First-principles data

formula  space group  system  method  density of states within about 0.4 eV of the Fermi energy [states/eV per atom]  DOS spin polarization near EF [%]  maximum local spin moment [μ_B]
MnCoPt3Ni3  P-4m2  neutral Pt-on-Ni antisite (next to 2 Co, 2 Mn, 2 Ni and 6 Pt), 32-atom cell  LDA  1.340  40.60  2.838